Simulation summary

When iron at the gallium position in α-silver gallate (R-3m) (1/13 substitution) is calculated with BLYP (remark: doubtful: it includes the strain energy of another functional's geometry), the energy of substitution is 1.08 eV.
When the (11-20) surface plane of Al1 C1 O1 Y1 (R-3m) (d_slab = 3.4 Å) is calculated with r²SCAN+D3(BJ)-ATM, the ionisation energy is 3.39 eV.
When the (10-11) surface plane of Co (cobalt metal) (P6/mmm) (d_slab = 9.8 Å) is calculated with r2SCAN, the work function Φ is 4.84 eV. As measured, Co (P63/mmc) has a work function of 5 eV (approximate mid-value of reported values).
When a neutral fluorine monovacancy in durangite (NaAlAsO4F) (32-atom supercell, referenced to the pure elements) is calculated with r2SCAN, the energy of formation is 7.02 eV.
When silver at the molybdenum position in 2H-molybdenum(IV) telluride (P6_3/mmc) (1/8 substitution) is calculated with HISS, the calculated electronic gap between occupied and empty levels is 0.000 eV.
We ran r2SCAN on Al3 Ir1 (P4_2/mnm) and found that its density of electronic states g(E) within roughly 0.4 eV on either side of the Fermi level is 0.130 states/eV per atom.
When Pb substituting for Pt in FeCoPtNi5 (P4/mmm) (1 in 4) is calculated with PBEsol, the lattice parameter a is 3.570 angstrom, the cell length c is 7.118 angstrom, the doped-site bond distance d_avg, averaged over the 12 nearest neighbours is 2.616 angstrom and the per-atom volume change ΔV/V_0 is 1.534 %.
We ran r2SCAN on As substituting for N (site 5 of 8) in InAl7N8 (Pm) (1 in 16) and found that its lattice parameter a is 5.594 angstrom, its unit-cell parameter b is 3.212 angstrom, its cell length c is 10.35 angstrom, its doped-site bond distance d_avg, averaged over the 4 nearest neighbours is 2.221 angstrom and its per-atom volume change ΔV/V_0 is 5.671 %.
We ran PBEsol on the (010) surface plane of In2 Sn5 (Immm) (d_slab = 11.2 Å) (remark: doubtful) and found that its density of electronic states g(E) within roughly 0.2 eV on either side of the Fermi level is 0.462 states/eV per atom.
When the (010) surface plane of Pd5 Te1 (C2/m) (d_slab = 7.9 Å) is calculated with MS-B86bl (remark: doubtful: it includes the strain energy of another functional's geometry), the surface formation energy is 1.41 J m⁻².
We ran r2SCAN on a neutral Fe vacancy (next to 6 Fe, 5 Mn and 3 Ni) in Mn3Fe3Ni (R3m) (28-atom cell) (remark: doubtful: the cell may not be fully relaxed) and found that its average outward relaxation of the first-neighbor shell around the defect is -0.085 angstrom and its greatest distance moved by any host atom is 0.619 angstrom.
We ran r²SCAN+rVV10+SOC on a neutral antimony-on-calcium antisite defect in Ca2 In1 Pd4 Sb3 (P-4m2) (30-atom supercell, referenced to the pure elements) (remark: doubtful: it includes the strain energy of another functional's geometry) and found that its energy of formation is 2.89 eV.